Computed values

formula, symmetry, case, method, result
Ba3GeO, Pnma, T = 300 K, r2SCAN+rVV10, 100 × F_cubic/F_harmonic at classical thermal displacements 20; four-phonon scattering as a percentage of all scattering of heat-carrying phonons 11; percent of lattice heat conduction due to interband phonon tunneling 20
BaCu2SnS4, P3121, at 300 K, r2SCAN meta-GGA, 100 × F_cubic/F_harmonic at classical thermal displacements 22; four-phonon scattering as a percentage of all scattering of heat-carrying phonons 9; percent of lattice heat conduction due to interband phonon tunneling 10
A-type samarium(III) oxide, -, T = 300 K, r2SCAN meta-GGA, 100 × F_cubic/F_harmonic at classical thermal displacements 15; four-phonon scattering as a percentage of all scattering of heat-carrying phonons 13; percent of lattice heat conduction due to interband phonon tunneling 5
Sr3Lu4O9, R3, T = 600 K, r2SCAN meta-GGA, 100 × F_cubic/F_harmonic at classical thermal displacements 22; four-phonon scattering as a percentage of all scattering of heat-carrying phonons 12; percent of lattice heat conduction due to interband phonon tunneling 29
Ga2Se2S, Cc, T = 600 K, r2SCAN meta-GGA, 100 × F_cubic/F_harmonic at classical thermal displacements 25; four-phonon scattering as a percentage of all scattering of heat-carrying phonons 28; percent of lattice heat conduction due to interband phonon tunneling 7
CsCuS4, P212121, T = 300 K, r2SCAN+rVV10, 100 × F_cubic/F_harmonic at classical thermal displacements 24; four-phonon scattering as a percentage of all scattering of heat-carrying phonons 12; percent of lattice heat conduction due to interband phonon tunneling 15
CeHf3O8, P-1, at 600 K, r2SCAN meta-GGA, 100 × F_cubic/F_harmonic at classical thermal displacements 18; four-phonon scattering as a percentage of all scattering of heat-carrying phonons 13; percent of lattice heat conduction due to interband phonon tunneling 41
AgPt2Se3, P-3m1, at 600 K, r2SCAN meta-GGA, 100 × F_cubic/F_harmonic at classical thermal displacements 25; four-phonon scattering as a percentage of all scattering of heat-carrying phonons 32; percent of lattice heat conduction due to interband phonon tunneling 18
Ba5Os3O15Cl, P63cm, T = 300 K, r2SCAN meta-GGA, 100 × F_cubic/F_harmonic at classical thermal displacements 17; four-phonon scattering as a percentage of all scattering of heat-carrying phonons 10; percent of lattice heat conduction due to interband phonon tunneling 29
GaPSeS3, P1, T = 300 K, r2SCAN meta-GGA, 100 × F_cubic/F_harmonic at classical thermal displacements 16; four-phonon scattering as a percentage of all scattering of heat-carrying phonons 13; percent of lattice heat conduction due to interband phonon tunneling 1
SrCaSi, Pnma, T = 300 K, r2SCAN meta-GGA, 100 × F_cubic/F_harmonic at classical thermal displacements 18; four-phonon scattering as a percentage of all scattering of heat-carrying phonons 8; percent of lattice heat conduction due to interband phonon tunneling 6
HoBi2O4Cl, P4/mmm, T = 600 K, r2SCAN meta-GGA, 100 × F_cubic/F_harmonic at classical thermal displacements 21; four-phonon scattering as a percentage of all scattering of heat-carrying phonons 13; percent of lattice heat conduction due to interband phonon tunneling 10
La2NiCoO6, R-3, T = 600 K, r2SCAN+U, 100 × F_cubic/F_harmonic at classical thermal displacements 22; four-phonon scattering as a percentage of all scattering of heat-carrying phonons 19; percent of lattice heat conduction due to interband phonon tunneling 33
Ca2CuO2F2, I4/mmm, T = 600 K, r2SCAN meta-GGA, 100 × F_cubic/F_harmonic at classical thermal displacements 26; four-phonon scattering as a percentage of all scattering of heat-carrying phonons 20; percent of lattice heat conduction due to interband phonon tunneling 19
RbTlO2, R-3m, T = 300 K, r2SCAN meta-GGA, 100 × F_cubic/F_harmonic at classical thermal displacements 24; four-phonon scattering as a percentage of all scattering of heat-carrying phonons 9; percent of lattice heat conduction due to interband phonon tunneling 6
tetragonal Ba2YCu3O6, -, T = 600 K, r2SCAN meta-GGA, 100 × F_cubic/F_harmonic at classical thermal displacements 28; four-phonon scattering as a percentage of all scattering of heat-carrying phonons 18; percent of lattice heat conduction due to interband phonon tunneling 19
Ba2SrIn2As4, C2/m, T = 600 K, r2SCAN+rVV10, 100 × F_cubic/F_harmonic at classical thermal displacements 29; four-phonon scattering as a percentage of all scattering of heat-carrying phonons 11; percent of lattice heat conduction due to interband phonon tunneling 17
perovskite NdRhO3, -, T = 600 K, r2SCAN meta-GGA, 100 × F_cubic/F_harmonic at classical thermal displacements 23; four-phonon scattering as a percentage of all scattering of heat-carrying phonons 14; percent of lattice heat conduction due to interband phonon tunneling 13
MnP-type zirconium monotelluride, Pnma, T = 300 K, r2SCAN meta-GGA, 100 × F_cubic/F_harmonic at classical thermal displacements 17; four-phonon scattering as a percentage of all scattering of heat-carrying phonons 4; percent of lattice heat conduction due to interband phonon tunneling 1
MnTiO4, P21/c, T = 600 K, r2SCAN+U, 100 × F_cubic/F_harmonic at classical thermal displacements 19; four-phonon scattering as a percentage of all scattering of heat-carrying phonons 12; percent of lattice heat conduction due to interband phonon tunneling 15
BiFe(BO3)2, R-3, T = 300 K, r2SCAN+U, 100 × F_cubic/F_harmonic at classical thermal displacements 14; four-phonon scattering as a percentage of all scattering of heat-carrying phonons 8; percent of lattice heat conduction due to interband phonon tunneling 9
LaGaSe2, Pm, at 600 K, r2SCAN+rVV10, 100 × F_cubic/F_harmonic at classical thermal displacements 24; four-phonon scattering as a percentage of all scattering of heat-carrying phonons 10; percent of lattice heat conduction due to interband phonon tunneling 7
PtCrSnO6, P42nm, T = 300 K, r2SCAN meta-GGA, 100 × F_cubic/F_harmonic at classical thermal displacements 13; four-phonon scattering as a percentage of all scattering of heat-carrying phonons 2; percent of lattice heat conduction due to interband phonon tunneling 1
K4ZnP2, R-3m, T = 300 K, r2SCAN+rVV10, 100 × F_cubic/F_harmonic at classical thermal displacements 25; four-phonon scattering as a percentage of all scattering of heat-carrying phonons 10; percent of lattice heat conduction due to interband phonon tunneling 9
LaBi3S6, P21/m, T = 600 K, r2SCAN+rVV10, 100 × F_cubic/F_harmonic at classical thermal displacements 28; four-phonon scattering as a percentage of all scattering of heat-carrying phonons 15; percent of lattice heat conduction due to interband phonon tunneling 36
CaLaAlO4, I4mm, T = 300 K, r2SCAN meta-GGA, 100 × F_cubic/F_harmonic at classical thermal displacements 10; four-phonon scattering as a percentage of all scattering of heat-carrying phonons 12; percent of lattice heat conduction due to interband phonon tunneling 7
alpha′-FeCo, -, T = 300 K, r2SCAN meta-GGA, 100 × F_cubic/F_harmonic at classical thermal displacements 11; four-phonon scattering as a percentage of all scattering of heat-carrying phonons 21; percent of lattice heat conduction due to interband phonon tunneling 0.00
Sr5CaTe6, C2/m, T = 600 K, r2SCAN+rVV10, 100 × F_cubic/F_harmonic at classical thermal displacements 28; four-phonon scattering as a percentage of all scattering of heat-carrying phonons 19
beta-lanthanum scandium borate, -, T = 300 K, r2SCAN meta-GGA, 100 × F_cubic/F_harmonic at classical thermal displacements 13; four-phonon scattering as a percentage of all scattering of heat-carrying phonons 26; percent of lattice heat conduction due to interband phonon tunneling 22
AgNiAlF6, P-31c, T = 300 K, r2SCAN+U, 100 × F_cubic/F_harmonic at classical thermal displacements 18; four-phonon scattering as a percentage of all scattering of heat-carrying phonons 17; percent of lattice heat conduction due to interband phonon tunneling 14
type-IV clathrate silicon, P6/mmm, T = 600 K, r2SCAN meta-GGA, 100 × F_cubic/F_harmonic at classical thermal displacements 21; four-phonon scattering as a percentage of all scattering of heat-carrying phonons 9; percent of lattice heat conduction due to interband phonon tunneling 2
Sm4O4Se3, Amm2, T = 300 K, r2SCAN meta-GGA, 100 × F_cubic/F_harmonic at classical thermal displacements 16; four-phonon scattering as a percentage of all scattering of heat-carrying phonons 5; percent of lattice heat conduction due to interband phonon tunneling 4